| Crystal | Symmetry | Method | Formation energy [eV/atom] | measured |
|---|---|---|---|---|
| tetragonal Ta5Si3 | - | GGA-PBE | -0.62 | formation enthalpy -334.9 kJ/mol, or -0.4339 eV/atom |
| SrIn2Se4 | Cccm, orthorhombic | r²SCAN+rVV10 | -1.20 | - |